At the HSE06 level, a (010)-oriented orthorhombic SrPd2Al surface [Pmmn, orthorhombic] (13.8 Å film) shows a calculated band gap of 0.0 eV.
At the HSE06 level, a (10-10) slab of Y3PSe2 (about 14 Å thick ({211} on the underlying cubic axes), with In for the outermost Y) shows a calculated band gap of 0.0 eV.
At the HISS level, tetragonal Ti3MnPd4 [P4/mmm, tetragonal] shows a calculated band gap of 0.0 eV.
At the PBEsol level, a (0001)-oriented rhombohedral Pt4B surface [R-3m, rhombohedral] (15.8 Å film) shows a calculated band gap of 0.0 eV.
According to HSE06, trigonal RbGeVCl6 [P312, trigonal] has a calculated band gap of 1.8 eV.
At the HSE06 level, orthorhombic ScAgHfSe4 [Imma, orthorhombic] shows a calculated band gap of 1.1 eV.
According to HSE06, a (100)-oriented tetragonal RbKMgH4 surface [I4mm, tetragonal] (10.1 Å film) has a calculated band gap of 3.3 eV.
At the HSE06 level, a (100)-oriented orthorhombic TiIr2 surface [Cmmm, orthorhombic] (7.7 Å film) shows a calculated band gap of 0.0 eV.
At the HSE06 level, rock-salt calcium selenide shows a calculated band gap of 3.0 eV. When CaSe (Fm-3m) is measured, the band gap is 3.85 eV (NaCl type, single crystal, 2 K, indirect, X conduction band to Γ valence band).
At the HSE06 level, a (100)-oriented alpha-VIr surface (5.8 Å film) shows a calculated band gap of 0.0 eV.
According to WC, the (100) surface of Sc5Se4S [I4/m] (8.5 Å film) has a calculated band gap of 0.0 eV.
According to optB88-vdW, tetragonal B5N4P [I-4m2, tetragonal] has a calculated band gap of 0.7 eV.
At the r2SCAN level, a (11-20) slab of KZrTe2 (about 8 Å thick (on the ordered crystal's own axes), with Rb for the outermost K) shows a calculated band gap of 0.0 eV.
At the HSE06+D3 level, monoclinic In2Po5 [C2/m, monoclinic] shows a calculated band gap of 0.8 eV.
According to r2SCAN, Cs2PdS2 [Immm] has a calculated band gap of 1.3 eV.
According to MS1, a (110) slab of Zr3Ag5 (about 7 Å thick, with Au for the outermost Ag) has a calculated band gap of 0.0 eV.